crystal  symmetry  case  theory  result  experiment
Nb₄Au  Fmmm, No. 69  -  MS2  average DOS within approximately ±0.2 eV of the Fermi level 0.889 states/eV per atom  -
Sb₂Te₃  P3̄m1, No. 164  +3% [11̄00] uniaxial strain, lateral dimensions fixed  M05-2X  calculated E_gap 2.47 eV  unstrained Sb2Te3 (phase not stated): band gap 0.3 eV (thermal gap, slowly crystallized samples; zero gap also reported)